Calculated properties

We ran PET-OMat-S (machine-learned potential) on TaAl5 (P6322) and found that its enthalpy of formation is -0.17 eV atom⁻¹. We ran MACE-MPA-0 (machine-learned potential) on Ga$_3$AlO$_6$ (R3, rhombohedral) and found that its enthalpy of formation is -2.28 eV atom⁻¹. We ran PET-OMat-S (machine-learned potential) on Cd$_2$SSe (P3m1, trigonal) and found that its enthalpy of formation is -0.63 eV atom⁻¹. We ran DFT (PBEsol) on ZrY$_2$Ba (P-6m2, hexagonal) and found that its enthalpy of formation is 0.22 eV atom⁻¹. When GaInCu$_2$O$_4$ (P-3m1, trigonal) is calculated with DFT (PBEsol), the enthalpy of formation is -1.25 eV atom⁻¹. When spinel Y2CdSe4 (Fd-3m) is calculated with PET-OMat-S (machine-learned potential), the enthalpy of formation is -1.53 eV atom⁻¹. When SnSiO4 (C2) is calculated with DFT (r2SCAN) (remark: doubtful: it includes the strain energy of another functional's geometry), the enthalpy of formation is -2.22 eV atom⁻¹. When GaIn$_2$AsSb$_2$ (P3m1, trigonal) is calculated with PET-OMat-S (machine-learned potential), the enthalpy of formation is -0.14 eV atom⁻¹.